First-principles data

Ge(100)-(2×1)-H phase with all dimers doubly occupied as H–Ge–Ge–H, band of the antisymmetric deformation of CH3 bonded to C (mixed with the scissor of CH2 bonded to C and N; 5 modes per cell) at the reacting site after the step Ge-H* + Hf(NEtMe)4 → Ge-Hf(NEtMe)3* + HNEtMe, supercell cross-section 1.3 nm²
functional: DFT-PBEsol
remark: the product may have lower forms
harmonic wavenumber (intensity-weighted mean): 1409 cm-1

(101) surface of α-cristobalite SiO2 with 4.9 Q³ silanols/nm², band of the bend of CH bonded to two C and Ru (mixed with the C-C stretch of CH bonded to two C and Ru; the 4th highest in wavenumber of 5 such; 2 modes per cell) at the reacting site after the step O-H* + RuCp2 → O-Ru(C5H5)* + CpH, supercell cross-section 1.6 nm²
functional: DFT-PBEsol
remark: such values missed their lab check in r2SCAN+rVV10; the product may have lower forms
harmonic wavenumber (intensity-weighted mean): 967 cm-1

(0001) surface of β-Si3N4 bearing 6.0 NH2 and 6.0 NH per square nanometer, band of the bend of NH bonded to two Si (mixed with the antisymmetric Si-N stretch of NH bonded to two Si; one mode per cell) at the reacting site after the step N-H* + Hf(NEtMe)4 → N-Hf(NEtMe)3* + HNEtMe, supercell cross-section 1.5 nm²
functional: rev-vdW-DF2
remark: such values missed their lab check in r2SCAN+rVV10; the product may have lower forms
harmonic wavenumber: 1128 cm-1

zincblende Si0.5Ge0.5, defect pair of a Si vacancy and B on the Si site, an ordered alloy, charge -1, Cs symmetry, local vibrational mode: the highest of 3, mainly a stretch of Ge-B
functional: DFT (r2SCAN)
remark: a nearby empty level may soften the modes too much; another spin is lower in r2SCAN
harmonic wavenumber: 566 cm-1
harmonic wavenumber (64-site cell, one k-point): 561 cm-1
harmonic wavenumber (¹⁰B in place of ¹¹B at the defect's B): 592 cm-1

diamond cubic Si (Fd-3m), Al on Si's site next to interstitial F, charge 0, C1 symmetry, local vibrational mode: the only one, an asymmetric Si-F-Al stretch
functional: DFT (r2SCAN)
harmonic wavenumber: 723 cm-1
harmonic wavenumber (64-site cell, one k-point): 729 cm-1
harmonic wavenumber (³⁰Si in place of ²⁸Si at a Si 1.69 Å from the defect's F): 719 cm-1

α-gallium nitride, defect pair of H at an interstitial site and Li on the Ga site, charge -1, C3v symmetry, local vibrational mode: the 3rd highest of 6, mostly of atoms other than the defect's H and Li, in a phonon gap
functional: PBEsol at r2SCAN's lattice
remark: its lab check passed, but had no case like this
harmonic wavenumber: 492 cm-1

hydroxyl-covered (0001) face of alpha-Al2O3 with 15.3 bridged OH groups/nm², loss peak (mostly the O-H stretch of OH bonded to two Al; the higher in wavenumber of 2 such) in the infrared difference spectrum (after less before, reacting groups only, field normal to the surface, 20 cm-1 line width) of the step O-H* + MoF6 → O-MoF5* + HF, supercell cross-section 1.4 nm²
functional: r2SCAN+rVV10
remark: such values missed their lab check in r2SCAN+rVV10; the product may have lower forms
harmonic wavenumber: 3865 cm-1

hafnium silicate (#141), defect pair of H at an interstitial site and antisite Si on the Hf sublattice, charge +1, C1 symmetry, local vibrational mode: the 2nd highest of 3, a bend or wag of H across its bond to O
functional: PBEsol at r2SCAN's lattice
harmonic wavenumber: 1243 cm-1

(10-10) surface of AlN with one NH2 group bonded to each outermost aluminum and one hydrogen atom to each outermost nitrogen, band of the symmetric N-H stretch of weakly hydrogen-bonded NH2 bonded to Al (4 modes per cell) at the reacting site before the step N-H* + Hf(NMe2)4 → N-Hf(NMe2)3* + HNMe2, supercell cross-section 0.9 nm²
functional: rev-vdW-DF2
harmonic wavenumber (intensity-weighted mean): 3330 cm-1

hydroxylated m-HfO2(-111) surface (OH coverage: 2.3 nm⁻² terminal, 2.3 nm⁻² bridging), loss peak (mostly the bend of OH bonded to two Hf) in the infrared difference spectrum (after less before, reacting groups only, field normal to the surface, 20 cm-1 line width) of the step O-H* + HfCl4 → O-HfCl3* + HCl, supercell cross-section 1.3 nm²
functional: r2SCAN+rVV10
remark: such values missed their lab check in r2SCAN+rVV10; the product may have lower forms
harmonic wavenumber: 1079 cm-1

beta-gallium oxide (#12), defect pair of H at an interstitial site and F on the O site, charge 0, at a 3-fold site of O, C1 symmetry, local vibrational mode: the 2nd highest of 3, mainly a stretch of Ga-H
functional: DFT (r2SCAN)
harmonic wavenumber: 1341 cm-1
harmonic wavenumber (D in place of the defect's H): 982 cm-1

gaseous NF2⁺, singlet, cation of: nitrogen difluoride
functional: ωB97X-D3(BJ)
harmonic wavenumber (mode 1 of 3 in ascending order): 748 cm-1
harmonic wavenumber (mode 2 of 3 in ascending order): 1311 cm-1
harmonic wavenumber (mode 3 of 3 in ascending order): 1379 cm-1